Simulation summary

## hexagonal Sr$_{5}$In$_{5}$Sn (#187)
r2SCAN results
bare intraband plasma frequency ħω_p: 2.29 eV
lowest bare plasma energy over all polarisations: 1.95 eV
energy of the lowest-lying plasmon: 10.73 eV
Q$_{LSP}$ (−ε′/ε″) at 633 nm: 0.12
solar absorptivity of the opaque material: 42 %
luminous transmittance of a 10 nm thick film: 24 %